compound  symmetry  system  functional  remark  result  measured
Ca$_{3}$CdO$_{4}$  Pmmm  -  EV93  -  median energy of the optical transitions 8.414 eV  -
TiSnPtS6  P3m1  +0.8% biaxial strain in the (0001) plane  r2SCAN+rVV10  -  volume 21 Å³/atom  -
C$_{4}$H$_{12}$F$_{4}$O$_{2}$S$_{2}$Pb$_{2}$  P$\bar{1}$  pressure: 4.5 GPa  LDA  -  hole mass (harmonic mean over directions) 3.211 m_e  -
BCCr$_{4}$  P4/mbm  -  r²SCAN  -  bulk modulus 326 GPa  -
AlLiS$_{4}$Si  I$\bar{4}$  -  PET-OMAD-S (machine-learned potential)  -  lowest optical phonon at the zone centre (negative if imaginary) 101.9 cm⁻¹  -
AgPd$_{2}$  I4/mmm  -  PET-OMat-S (machine-learned potential)  -  energy of formation 0.0 eV/atom  -
Ge$_{7}$Si  P$\bar{4}$m2  uniaxial strain ε = +1.5% along [001]  r²SCAN  -  energy relative to the unstrained cell 1.569 meV/atom; uniaxial stress, positive in tension 1.728 GPa  -
Ir$_{2}$Nb$_{3}$Zr$_{3}$  Pmm2  shear strain of +3.38% between the [100] and [001] directions  HSE06  -  theoretical band gap 0.0 eV  -
S$_{2}$Se$_{2}$TiV  P$\bar{3}$m1  lattice parameters set to HfVS$_{2}$Se$_{2}$ values  r2SCAN+rVV10  -  net moment 0.2 μB/atom  -
NbS$_{2}$  R$\bar{3}$m  (0001) plane strained biaxially by +2.4%  LDA  -  volume 19 Å³/atom  -
NiP$_{2}$Si  Ima2  -  r²SCAN  -  volume 17 Å³/atom  -
Mo2Ta2S3Te5  P3m1  -  r2SCAN+rVV10  -  volume 23 Å³/atom  -
S$_{6}$Se$_{4}$Sn$_{4}$V  P3m1  -  rVV10  without LO-TO splitting  top optical phonon 327 cm-1  -
AuGa$_{4}$Sb  R$\bar{3}$m  -  optB86b-vdW  -  density of states within about 0.2 eV of the Fermi level 0.408 states/eV per atom  -
La3Al15Hf5O37  Cc  -  HSE06  doubtful: the cells may differ in a second way, such as a distortion that only some of them made, so their differences needn't come from the stated change  theoretical smallest direct gap 5.756 eV  -
AgInSe2  P42/m  -1% uniaxial strain along [100]  PBEsol  -  theoretical band gap 2.0 eV  unstrained AgInSe2 (I-42d): band gap 1.18 eV
Br$_{6}$Cs$_{2}$W  Fm$\bar{3}$m  -  r²SCAN  -  density of states within about 0.2 eV of the Fermi level 1.374 states/eV per atom; shear modulus (Hill average) 6.45 GPa; Young's modulus (Hill average) 16.48 GPa; elastic constant C11 18.21 GPa; elastic constant C12 9.41 GPa; elastic constant C44 8.33 GPa  -
HfZrMoTiO8  P222  +1.6% uniaxial strain along [010]  PBEsol  -  net moment 0.2 μB/atom  -
Ag$_{3}$CuTi$_{4}$Zr$_{4}$  Cm  (010) plane strained biaxially by +3%  PBEsol  -  volume 19 Å³/atom  -
AsCCr$_{4}$Mn$_{2}$  P$\bar{3}$m1  -  r²SCAN  -  elastic constant C33 402.6 GPa; elastic constant C44 55.62 GPa; Poisson's ratio (Hill average) 0.322; longitudinal speed of sound in a polycrystal 6.432 km/s; transverse speed of sound in a polycrystal 3.298 km/s; elastic Debye temperature 490.4 K  -
Cd$_{2}$S$_{2}$SeSn  I4mm  (110) plane strained biaxially by -0.75%  HSE06  -  density of states within about 0.2 eV of the Fermi level 0.078 states/eV per atom  -
Al$_{4}$SSe$_{4}$Te  Pmm2  (100) plane strained biaxially by -1.5%  r²SCAN  -  hole mass (harmonic mean over directions) 1.505 m_e; energy relative to the unstrained cell 2.818 meV/atom; mean in-plane stress, positive in tension -1.057 GPa  -
MgVO3  R-3  spins alternating (10-10) planes  HISS  -  theoretical band gap 4.4 eV  -
Bi2AlLa  P6/mmm  -  MACE-MPA-0 (machine-learned potential)  -  lowest optical phonon at the zone centre (negative if imaginary) -28.48 cm⁻¹  -